DFT results

According to r2SCAN meta-GGA, Al4 Mg1 Rh1 (space group Pmma, orthorhombic) (remark: metallic, and in good metals electrons carry most of the heat) has a bulk/shear modulus ratio of 1.78, a longitudinal wave speed c$_{L}$ of 6.58 km/s, a transverse speed of sound of 3.73 km/s, an average sound speed v$_{avg}$ of 4.14 km/s, a T$_{Debye}$ of 479 K and a glass limit of κ$_{lat}$ of 1.2 W/m-K.
At the r²SCAN+rVV10 level, Bi2 Se1 Te1 Y4 (space group P2/m, monoclinic) (remark: metallic, and in good metals electrons carry most of the heat) shows a bulk/shear modulus ratio of 1.71, a longitudinal wave speed c$_{L}$ of 4.10 km/s, a transverse speed of sound of 2.35 km/s, an average sound speed v$_{avg}$ of 2.61 km/s, a T$_{Debye}$ of 254 K and a glass limit of κ$_{lat}$ of 0.52 W/m-K.
At the r2SCAN meta-GGA level, La1 Rh5 Sb2 (space group Immm, orthorhombic) (remark: metallic, and in good metals electrons carry most of the heat) shows a bulk/shear modulus ratio of 2.96, a longitudinal wave speed c$_{L}$ of 4.77 km/s, a transverse speed of sound of 2.30 km/s, an average sound speed v$_{avg}$ of 2.59 km/s, a T$_{Debye}$ of 290 K and a glass limit of κ$_{lat}$ of 0.74 W/m-K.
At the r2SCAN meta-GGA level, Al1 Lu2 Ni2 (space group Immm, orthorhombic) (remark: metallic, and in good metals electrons carry most of the heat) shows a bulk/shear modulus ratio of 2.34, a longitudinal wave speed c$_{L}$ of 4.23 km/s, a transverse speed of sound of 2.21 km/s, an average sound speed v$_{avg}$ of 2.47 km/s, a T$_{Debye}$ of 283 K and a glass limit of κ$_{lat}$ of 0.71 W/m-K.
According to r2SCAN meta-GGA, Ga2 Ni1 Sc2 (space group Amm2, orthorhombic) (remark: metallic, and in good metals electrons carry most of the heat) has a bulk/shear modulus ratio of 1.89, a longitudinal wave speed c$_{L}$ of 5.33 km/s, a transverse speed of sound of 2.97 km/s, an average sound speed v$_{avg}$ of 3.30 km/s, a T$_{Debye}$ of 382 K and a glass limit of κ$_{lat}$ of 0.95 W/m-K.
According to r²SCAN+U, Co2 Mg1 O6 Sb1 (space group R3, rhombohedral) has a bulk/shear modulus ratio of 2.08, a longitudinal wave speed c$_{L}$ of 7.08 km/s, a transverse speed of sound of 3.83 km/s, an average sound speed v$_{avg}$ of 4.28 km/s, a T$_{Debye}$ of 585 K and a glass limit of κ$_{lat}$ of 1.7 W/m-K.
At the r²SCAN+rVV10 level, Bi1 I6 Y1 (space group C2, monoclinic) shows a bulk/shear modulus ratio of 1.71, a longitudinal wave speed c$_{L}$ of 2.01 km/s, a transverse speed of sound of 1.15 km/s, an average sound speed v$_{avg}$ of 1.28 km/s, a T$_{Debye}$ of 109 K and a glass limit of κ$_{lat}$ of 0.20 W/m-K.
At the r2SCAN meta-GGA level, LaAuAl4Ge2 (space group R-3m) (remark: metallic, and in good metals electrons carry most of the heat) shows a bulk/shear modulus ratio of 1.70, a longitudinal wave speed c$_{L}$ of 5.18 km/s, a transverse speed of sound of 2.98 km/s, an average sound speed v$_{avg}$ of 3.31 km/s, a T$_{Debye}$ of 358 K and a glass limit of κ$_{lat}$ of 0.82 W/m-K.